Q: What does PBEsol at r2SCAN's lattice give for F on C's site next to P on C's site in 4H-SiC in P63mc (4H polytype, charge 0, C1 symmetry, atom: the defect's F, with 1 Si as neighbours) (remark: the structure may be metastable in r2SCAN)?
A: The highest local vibrational mode (LVM) frequency with only this atom allowed to move is 643 1/cm.

Task: estimate the r2SCAN meta-GGA result for S on Si's site next to interstitial F in diamond cubic Si in Fd-3m (charge +1, C1 symmetry, atom: the defect's S, with 3 Si and 1 F as neighbours).
Answer: highest local vibrational mode (LVM) frequency with only this atom allowed to move 298 1/cm, second-highest vibrational wavenumber from the single-atom partial Hessian (all other atoms frozen) 292 1/cm and single-atom vibrational frequency in the softest direction with all other atoms frozen 260 1/cm